First-principles data

Ga₈P₃As₅ in P2, monoclinic, neutral native As interstitial, 32-atom cell by GW (G0W0@r²SCAN) => calculated maximum gap around the Fermi energy 0.564 eV, calculated HOMO-LUMO energy gap ΔEHL 0.367 eV
Na₂CuAs in Cmcm, orthorhombic by DFT (PBEsol) => calculated maximum gap around the Fermi energy 0.566 eV, calculated HOMO-LUMO energy gap ΔEHL 0.566 eV